Q: What does r2SCAN give for Ba2Al3Ge in Pmm2?
A: The bulk modulus K is 43 GPa.

Q: What does r2SCAN give for Hf6ON in R-3?
A: The bulk modulus K is 159 GPa.

Task: estimate the r2SCAN result for BaP3 in C2/m.
Answer: bulk modulus K 46 GPa

Q: What does r2SCAN give for TlV3O9 in C2/c?
A: The bulk modulus K is 27 GPa.